Computed values

| compound | system | method | remark | result |
|---|---|---|---|---|
| α-cristobalite SiO2(101) with 4.9 single silanols per nm² | I atom (in HHfI2S; bonded to Hf; one of 2 alike) of the adsorbed product of the step O-HfI3* + H2S → O-HfI2(SH)* + HI (earlier: HfI4 binds at O-H and loses I as HI), coverage 0.61 per nm² | HSE06 ΔSCF on r2SCAN+rVV10 geometries | its lab check passed, but had no case like this; the product may have lower forms | I 3d5/2 core-level binding energy (CLBE, from the surface's pre-adsorption vacuum level, aligned to one measured peak) 625.23 eV |
| O-covered Ir(111) (0.25 ML, fcc sites, 2×2) | I atom (bonded to Si) of intact adsorbed SiH2I2, coverage 0.98 per nm² | PBEsol ΔSCF on r2SCAN+rVV10 geometries | its lab check passed, but had no case like this; at best metastable, as a reacted form is lower; a charge-transfer final state, so the main line may lie higher | I 3d5/2 binding energy (referenced to the Fermi level, calibrated to one measured line) 618.50 eV |